DFT results

amorphous Ti62Mg38 oxide was studied in r²SCAN+rVV10 (remark: a learned potential made the glass), where its volumetric mass density equals 3.714 g/cm³, its tensile modulus equals 128 GPa, its cation coordination number (mean) equals 5.55, its average bond length d$_{avg}$ equals 1.983 Å and its energy of formation from the elements equals -3.22 eV atom⁻¹.